hybrid DFT (HSE06) run on CuAgO (space group Cmcm) (remark: doubtful: the cell and its end members may not have kept one structure) finished: E_mix (ref. Cu2O and Ag2O, both Cmcm) = -63.37 meV/atom
hybrid DFT (HSE06) run on alpha-SrSiO3 (space group C2/c, #15), ε_biax = +0.8% in the (100) plane finished: calculated band gap = 6.35 eV
WC run on monoclinic Au2Ga2SeS3 (space group Cm, #8) finished: calculated direct band gap = 1.596 eV
DFT (r2SCAN) run on tetragonal TiPtAl5 (space group P4/mmm, #123) finished: unit-cell parameter a = 4.163 Å, unit-cell edge length c = 6.595 Å, theoretical density = 5.489 g/cm^3, avg. NN distance r_NN = 2.602 Å
DFT (PBEsol) run on hexagonal SnNi3Ge2 (space group P6/mmm, #191) finished: DOS within ~0.2 eV of E_F = 0.600 states/eV per atom, G_Hill = 63.07 GPa, VRH Young's modulus = 165.4 GPa, elastic tensor component C11 = 233.2 GPa, elastic tensor component C12 = 113.0 GPa, elastic tensor component C13 = 93.54 GPa
hybrid DFT (HSE06) run on orthorhombic AlB3P2Sb2 (space group Cmm2, #35) finished: ΔH_f = 0.14 eV per atom
rVV10 run on hexagonal LaGaAl (space group P6_3/mmc, #194) finished: ΔH_f = -0.58 eV per atom
hybrid DFT (HSE06) run on monoclinic PbCl2 (space group P2_1/m, #11), +1.5% biaxial strain in (100), no Poisson relaxation finished: avg. NN distance r_NN = 2.892 Å, minimum distance from Pb to its nearest neighbors = 2.886 Å, largest Pb–ligand distance in the first coordination shell = 3.147 Å
r2SCAN+rVV10 run on Sn3SSe2Te3 (space group P3m1) (remark: doubtful: it relaxed to a cell whose proportions differ from the given one's by over 8%) finished: atomic volume = 28.8 Å³ per atom
SevenNet-0 (machine-learned potential) run on Sc3CoPt2 (space group P4/mmm) finished: ΔH_f = -0.98 eV per atom
DFT (r2SCAN) run on V2Mo3 (space group R-3m) finished: phonon-limited basal-plane resistivity at 300 K = 7.045 μΩ-cm, 300 K lattice-scattering resistivity along c = 8.209 μΩ-cm, dimensionless electron–phonon coupling λ_el-ph = 0.267, electron mean free path at 300 K = 12.24 nm
r2SCAN+SOC run on La2Y2BiSb (space group Imma) finished: atomic volume = 32.0 Å³ per atom
DFT (PBEsol) run on Li2AgPS4 (space group I-42m) finished: electron band mass = 0.59 m0
PET-OMat-S (machine-learned potential) run on monoclinic Nb2VAl3 (space group C2/m, #12) finished: Debye characteristic temperature from elastic data = 388.1 K
DFT-LDA run on tetragonal TiAuIn2 (space group P4/mmm, #123) finished: DOS within ~0.4 eV of E_F = 0.564 states/eV per atom
MACE-MPA-0 (machine-learned potential) run on orthorhombic BaCaLa2O5 (space group Immm, #71) (remark: without LO-TO splitting) finished: highest-frequency Γ mode without LO–TO splitting = 656 cm-1